Er2ZnGe3 in Pnma, No. 62 by r2SCAN → bulk modulus 83 GPa
Cd2ZrO4 in C2/m by r2SCAN → bulk modulus 88 GPa
Mn6Fe7 in I4/mmm, No. 139 by r2SCAN → bulk modulus 111 GPa
YCd4 in I4/m, No. 87 by r2SCAN+rVV10 → bulk modulus 62 GPa
AgBiO3 in R-3 by r2SCAN → bulk modulus 91 GPa
Li2CaSiO4 in I-42m, No. 121 by r2SCAN → bulk modulus 103 GPa
Ag2MnSiS4 in I-4, No. 82 by r2SCAN → bulk modulus 64 GPa
AgAlSnS4 in I-4, No. 82 by r2SCAN+rVV10 → bulk modulus 38 GPa